Computed values

* O vacancy with added H near the amorphous HfO2/amorphous In3GaZn2O8 interface, a-In3GaZn2O8 side of interface 2, d = 0.5 Å: HSE (remark: one site in one model; the defect moves or rebonds away from this site; a lower structure may be missing; the passivant doesn't stay bonded at the defect; includes a wider rearrangement of the stack; not checked against measurements) H binding energy with EF at the valence band edge of a-In3GaZn2O8 (free-atom reference, positive = bound) 4.83 eV, energy required to remove the H atom to a free atom, with the Fermi level at midgap of amorphous In3GaZn2O8 3.70 eV, energy required to remove the H atom to a free atom, with the Fermi level at the CBM of amorphous In3GaZn2O8 2.57 eV